{"compound": "auric selenide", "space_group": "Fdd2, orthorhombic", "method": "DFT (PBE)", "wavenumber of the lowest-lying optical phonon at the Brillouin zone centre (negative if imaginary) [cm-1]": 49.48}
{"compound": "alpha-germanium monotelluride", "system": "[11-20] axis strained uniaxially by +1.5%", "method": "DFT (LDA)", "wavenumber of the lowest-lying optical phonon at the Brillouin zone centre (negative if imaginary) [cm-1]": 67.86}
{"compound": "CaFeH3", "space_group": "Pm-3m, cubic", "method": "SevenNet-l3i5 (machine-learned potential)", "wavenumber of the lowest-lying optical phonon at the Brillouin zone centre (negative if imaginary) [cm-1]": 132.2}
{"compound": "PdRh2O4", "space_group": "Fd-3m, cubic", "method": "MACE-MPA-0 (machine-learned potential)", "wavenumber of the lowest-lying optical phonon at the Brillouin zone centre (negative if imaginary) [cm-1]": 86.15}
{"compound": "L10 NiCu", "method": "CHGNet 0.3.0 (machine-learned potential)", "wavenumber of the lowest-lying optical phonon at the Brillouin zone centre (negative if imaginary) [cm-1]": 152.9}
{"compound": "ScGe2TaO6", "space_group": "Fm-3m, cubic", "method": "DFT (PBE)", "wavenumber of the lowest-lying optical phonon at the Brillouin zone centre (negative if imaginary) [cm-1]": -252.6}
{"compound": "6H-cadmium(II) iodide", "space_group": "P-3m1, trigonal", "system": "(0001) in-plane biaxial strain of +3%", "method": "PET-OMAD-S+D3(BJ) (machine-learned potential)", "wavenumber of the lowest-lying optical phonon at the Brillouin zone centre (negative if imaginary) [cm-1]": 19.56}
{"compound": "In2Ga3TlSb6", "space_group": "Pmm2, orthorhombic", "method": "PET-OMat-S (machine-learned potential)", "wavenumber of the lowest-lying optical phonon at the Brillouin zone centre (negative if imaginary) [cm-1]": 24.93}
{"compound": "ordered Hf0.25Ti0.75S2", "space_group": "Cm, monoclinic", "method": "GFN1-xTB (tight binding)", "remark": "doubtful: it relaxed to a cell whose proportions differ from the given one's by over 8%", "wavenumber of the lowest-lying optical phonon at the Brillouin zone centre (negative if imaginary) [cm-1]": -74.61}
{"compound": "VWCO", "space_group": "P3m1, trigonal", "method": "PET-OMAD-S (machine-learned potential)", "wavenumber of the lowest-lying optical phonon at the Brillouin zone centre (negative if imaginary) [cm-1]": 66.35}
{"compound": "LiAgClBr", "space_group": "P4/mmm, tetragonal", "system": "(100) in-plane biaxial strain of +1.2%", "method": "MACE-MPA-0 (machine-learned potential)", "wavenumber of the lowest-lying optical phonon at the Brillouin zone centre (negative if imaginary) [cm-1]": -176.1}
{"compound": "aluminium antimonide", "space_group": "Pmmn, orthorhombic", "system": "(100) in-plane biaxial strain of +0.8%", "method": "DFT (PBEsol)", "wavenumber of the lowest-lying optical phonon at the Brillouin zone centre (negative if imaginary) [cm-1]": 17.68}